Calculated properties

Q: What does r²SCAN give for interstitial H in amorphous InGaZnO4 of low density (5.24 g/cm³) (168-atom sample no. 2, Fermi level at the conduction band minimum, against ½H2) (remark: a learned potential made the glass; not checked against measurements)?
A: The lowest defect formation energy over all sites, charge state +1 is -0.96 eV and the most-stable-site formation energy (charge -1, only hydridic H counted at -1) is 0.81 eV.

Task: estimate the r²SCAN result for an O vacancy in amorphous Ga2O3 (180-atom sample no. 6, Fermi level at the conduction band minimum, against ½O2) (remark: a learned potential made the glass; not checked against measurements; corrected for the glass's own relaxation).
Answer: lowest defect formation energy over all sites, charge state +2 3.01 eV

Q: What does DD-PBE0 give for V_O in a-Ga-Zn-O (Ga:Zn = 1:1) (Δμ = 0 relative to ½O₂, EF = CBM, sample 5 with 162 atoms) (remark: a learned potential made the glass; not checked against measurements; corrected for the glass's own relaxation)?
A: The lowest defect formation energy over all sites, charge state +2 is 4.49 eV and the lowest defect formation energy over all sites, charge state 0 is 3.05 eV.

Q: What does HSE06 give for an O vacancy in amorphous Ga-Zn oxide (Ga:Zn = 1:2) (156-atom sample no. 6, Fermi level at the conduction band minimum, against ½O2) (remark: a learned potential made the glass; not checked against measurements; corrected for the glass's own relaxation)?
A: The lowest defect formation energy over all sites, charge state 0 is 2.79 eV.

Q: What does HSE06 give for hydrogen interstitial (H_i) in a-In-Ga-Zn-O with In:Ga:Zn = 1:4:1 (Δμ = 0 relative to ½H₂, EF = CBM, sample 5 with 174 atoms) (remark: a learned potential made the glass; not checked against measurements)?
A: The lowest defect formation energy over all sites, charge state +1 is -0.93 eV and the most-stable-site formation energy (charge -1, only hydridic H counted at -1) is 0.37 eV.

Q: What does r²SCAN give for hydrogen interstitial (H_i) in amorphous In₂O₃ (Δμ = 0 relative to ½H₂, EF = CBM, sample 2 with 180 atoms) (remark: a learned potential made the glass; not checked against measurements; the trap may ionise in a larger cell; includes a lasting rearrangement of the glass)?
A: The most-stable-site formation energy (charge -1, OH plus two adjacent trapped electrons) is 0.63 eV.

Q: What does r²SCAN give for O-site vacancy in amorphous quaternary In–Ga–Zn–O, In:Ga:Zn = 1:2:1 (Δμ = 0 relative to ½O₂, EF = CBM, sample 2 with 171 atoms) (remark: a learned potential made the glass; not checked against measurements)?
A: The lowest defect formation energy over all sites, charge state 0 is 2.68 eV.

Task: estimate the HSE06 result for H interstitial in amorphous Ga-Zn-O (Ga:Zn = 1:5) (Δμ = 0 relative to ½H₂, EF = CBM, sample 1 with 150 atoms) (remark: a learned potential made the glass; not checked against measurements; includes a lasting rearrangement of the glass).
Answer: most-stable-site formation energy (charge -1, OH plus two adjacent trapped electrons) -0.15 eV

Q: What does r²SCAN give for an O vacancy in amorphous In-Ga-Zn oxide (In:Ga:Zn = 2:1:3) (mean over samples, Fermi level at the conduction band minimum, against ½O2) (remark: a learned potential made the glass; not checked against measurements)?
A: The lowest defect formation energy over all sites, charge state +2 is 1.49 eV and the lowest defect formation energy over all sites, charge state 0 is 2.72 eV.

Q: What does r²SCAN give for H interstitial in amorphous In-Ga-O (In:Ga = 1:5) (Δμ = 0 relative to ½H₂, EF = CBM, sample 2 with 180 atoms) (remark: a learned potential made the glass; not checked against measurements; includes a lasting rearrangement of the glass)?
A: The most-stable-site formation energy (charge -1, OH plus two adjacent trapped electrons) is 0.01 eV.

Q: What does HSE06 give for hydrogen interstitial (H_i) in a-In-Ga-Zn-O with In:Ga:Zn = 2:2:1 (sample average, EF set to the CBM, μ = ½E(H₂)) (remark: a learned potential made the glass; not checked against measurements)?
A: The lowest defect formation energy over all sites, charge state +1 is -1.08 eV and the most-stable-site formation energy (charge -1, only hydridic H counted at -1) is 0.58 eV.

Q: What does HISS give for hydrogen interstitial (H_i) in a-In-Ga-Zn-O with In:Ga:Zn = 3:2:1 (Δμ = 0 relative to ½H₂, EF = CBM, sample 2 with 174 atoms) (remark: a learned potential made the glass; not checked against measurements; includes a lasting rearrangement of the glass)?
A: The most-stable-site formation energy (charge -1, OH plus two adjacent trapped electrons) is -0.68 eV.